We ran LDA on antiperovskite Sc3InN in Pm-3m and found that its E_f is -1.37 eV atom⁻¹.
When MoSeTe in Pm, monoclinic is calculated with PET-MAD-S 1.6 (machine-learned potential) (remark: doubtful: it includes the strain energy of another functional's geometry), the E_f is -0.43 eV atom⁻¹.
When Pb2ZrTiO6 in P4mm is calculated with vdW-DF-C09, the E_f is -2.69 eV atom⁻¹.
When Mo3Fe3Al2 in R-3m is calculated with PBEsol, the E_f is -0.08 eV atom⁻¹.
We ran BLYP on TiPbO3 in Amm2, orthorhombic and found that its E_f is -2.49 eV atom⁻¹. As measured, TiPbO3 (distorted CaTiO3 type, P4mm) has a formation enthalpy of -286.5 kcal/mol (298 K).
We ran PW91 on SnZrSr2O6 in P4/m, tetragonal (remark: doubtful: it includes the strain energy of another functional's geometry) and found that its E_f is -2.83 eV atom⁻¹.
We ran PBEsol on Ti4NiP in P4/mcc and found that its E_f is -0.67 eV atom⁻¹.
We ran PBE on SnSi3C2Ge2 in P3m1, trigonal (remark: doubtful: it includes the strain energy of another functional's geometry) and found that its E_f is 0.23 eV atom⁻¹.
When CuNi2Ti in Fm-3m, cubic is calculated with PBEsol, the E_f is -0.30 eV atom⁻¹.
We ran PBE on Cu5Ca in P6/mmm, hexagonal and found that its E_f is -0.13 eV atom⁻¹.
When HfTi3Si2Ge2 in Pm is calculated with PBE, the E_f is -0.67 eV atom⁻¹.
When AlRuLa2O6 in Fm-3m, cubic is calculated with r²SCAN, the E_f is -2.93 eV atom⁻¹.